Computed values

Crystal, Symmetry, Functional, Result
WCu₄O₅, P4̄2m, DFT-r2SCAN, volume 13 A^3/atom
Ga₄As₃N, P4̄3m, DFT-r2SCAN, D_calc 5.54 g/cm³; energy above the convex hull of competing phases 221 meV/atom; cohesive energy 3.38 eV/atom; DOS at E_F 0.05 per eV per atom
La2FeRhTe6, P-1, r²SCAN+rVV10, calculated VBM–CBM gap 0.0 eV
NiCo₂V₃Si₃, Amm2, DFT-r2SCAN, heat of formation -0.5 eV/atom
ZrAs₂Se₅, P1̄, r²SCAN+rVV10, volume 26 A^3/atom
PtLaC₂, Amm2, DFT-r2SCAN, magnetic moment 0.0 μB/atom
Be₂ZnN₂, R3̄m, DFT-r2SCAN, compression modulus 171 GPa
Zn₅CN₂, P4̄m2, r²SCAN+rVV10, D_calc 5.59 g/cm³; energy above the convex hull of competing phases 42 meV/atom; cohesive energy 3.26 eV/atom; DOS at E_F 0.12 per eV per atom
Mg2MnRuN4, I-4, DFT-r2SCAN, volume 12 A^3/atom
Co₅Ge, C2/m, DFT-r2SCAN, heat of formation 0.0 eV/atom
RbCdInBi2, P21/m, r²SCAN+rVV10, calculated VBM–CBM gap 0.0 eV
PtTiS2, P3m1, DFT-r2SCAN, magnetic moment 0.0 μB/atom